First-principles data

We ran r²SCAN on AgIrCa2 [P4/mmm] and found that its CIELAB lightness L* is 86, its a* (CIELAB colour) is 2, its colour coordinate b* is 9 and its CIELAB chroma is 10.